First-principles data

compound & symmetry & system & functional & remark & result & expt. \\
\hline
cubic perovskite SrFeO3 & Pm-3m & Sc substituting for Fe, 1 in 7 & r²SCAN & - & D(E) averaged from about 0.4 eV below to about 0.4 eV above E$_{F}$ 0.103 states/eV per atom; total magnetization of the cell 23 μB; largest local spin magnetic moment μ$_{spin}$ 3.160 μB & - \\
hexagonal BaCu$_{2}$Al(10$\bar{1}$0) surface & P6$_{3}$/mmc, hexagonal & thickness t = 11.1 Å & r²SCAN & - & mean NN distance 2.613 Å; film thickness t from the outermost nuclear positions 9.946 Å; shortest interatomic distance 2.397 Å & - \\
Hf2ZrSn2Se10 & P-1 & neutral Sn vacancy, 30-atom cell, from the pure elements & HSE06+D3(BJ) & doubtful: it includes the strain energy of another functional's geometry & formation energy E$_{f}$ 4.4 eV & - \\
1T-HfS$_{2}$ & - & substitutional iridium impurity at the hafnium site, 1 in every 9 substituted & PBEsol & doubtful: it includes the strain energy of another functional's geometry & substitution energy E$_{sub}$ 4.9 eV & - \\
monoclinic Ga$_{2}$S$_{3}$ & Cc, monoclinic & - & HSE06 & - & calculated largest E$_{g}$ near the Fermi energy 2.947 eV; calculated occupied-unoccupied gap 2.947 eV & band gap 3.2 eV \\
hexagonal Ba$_{3}$CaRu$_{2}$O$_{9}$ & P6$_{3}$/mmc, hexagonal & neutral ruthenium self-interstitial, 30-atom supercell, elemental reference states & HSE06 & not the ground state & formation energy E$_{f}$ 2.1 eV & - \\
BaAg2AlSe4 & I222 & - & PBEsol+D3(BJ) & doubtful: it includes the strain energy of another functional's geometry & formation enthalpy -0.8 eV atom⁻¹ & - \\
trigonal CaMg$_{2}$AsSb(11$\bar{2}$0) surface & P3m1, trigonal & thickness t = 6.7 Å & HSE06 & - & ionization potential 4.8 eV & - \\
GeSi3C3Sn & C2 & neutral Si-on-Sn antisite, 32-atom cell & LDA & - & calculated largest E$_{g}$ near the Fermi energy 0.267 eV; calculated occupied-unoccupied gap 0.267 eV & - \\
tetragonal Sr$_{2}$NiH$_{5}$(100) surface & I4mm, tetragonal & thickness t = 10.3 Å & r²SCAN & - & vacuum work function 2.2 eV & - \\
rhombohedral SnGe$_{4}$S$_{2}$Se$_{3}$ & R3m, rhombohedral & - & MACE-MPA-0 (machine-learned potential) & - & minimum optical phonon frequency ω$_{min}$ at the Γ point (imaginary modes negative) 37.50 cm⁻¹ & - \\
orthorhombic Mg$_{2}$BiPO$_{6}$ & Cmcm, orthorhombic & substitutional silicon impurity at the bismuth site, 1 in every 4 substituted & LDA & - & total magnetization of the cell 1 μB; largest local spin magnetic moment μ$_{spin}$ 0.254 μB & - \\